DFT results

r²SCAN gives a neutral native antimony interstitial in LiSb [P4/mmm] (Li-rich case, periodic cell with 32 atoms) (remark: doubtful) a defect formation energy of 2.9 eV.
r²SCAN predicts that a neutral cadmium-on-arsenic antisite in CdPd5As [P4/mmm] (vs. pure elements, 28 atoms/cell) has a defect formation energy of 2.3 eV.
MACE-MPA-0 (machine-learned potential) gives a neutral aluminum-on-antimony antisite in AlIn2SbAs2 [I-4m2] (-3% biaxial epitaxial strain on (001) (ordered-phase indexing), 30-atom simulation cell, elemental phases as reference) a defect formation energy of 0.9 eV.
PET-OMat-S (machine-learned potential) gives a neutral vacant nitrogen site (site 6 of 8) in Al3Ga2In3N8 [P3m1] (vs. pure elements, 48 atoms/cell) a defect formation energy of 2.4 eV.
PBE+D3(BJ) gives a neutral vacant sulfur site in MoTaS2Se2 [P-6m2] (vs. pure elements, 24 atoms/cell) a defect formation energy of 3.2 eV.
PET-OMat-S (machine-learned potential) gives a neutral native copper interstitial in chalcopyrite GaCuS2 (vs. pure elements, 32 atoms/cell) a defect formation energy of 2.0 eV.
PW91 gives a neutral F vacancy (next to 1 H) in KH3F4 [R-3c] (32-atom cell, from the pure elements) (remark: doubtful: it includes the strain energy of another functional's geometry) a defect formation energy of 6.0 eV.
r²SCAN predicts that neutral fluorine in an interstitial position in Sn3TiO8 [C222] (vs. pure elements, 36 atoms/cell) (remark: doubtful: it includes the strain energy of another functional's geometry) has a defect formation energy of 0.0 eV.
r²SCAN predicts that a neutral zinc-on-indium antisite in ZnGaInO4 [Imma] (vs. pure elements, 28 atoms/cell) has a defect formation energy of 2.1 eV.
r2SCAN+D4 gives a neutral silicon-on-aluminum antisite in AlLiSi [P4/nmm] (vs. pure elements, 24 atoms/cell) (remark: doubtful: it includes the strain energy of another functional's geometry) a defect formation energy of 0.8 eV.
PBEsol predicts that a neutral native zinc interstitial in Zn4CdMgO6 [Pmm2] (vs. pure elements, 24 atoms/cell) has a defect formation energy of 2.4 eV.
SevenNet-0 (machine-learned potential) predicts that neutral hydrogen in an interstitial position in NbSi2 [P3_212] (Nb-rich case, periodic cell with 27 atoms) has a defect formation energy of 1.1 eV.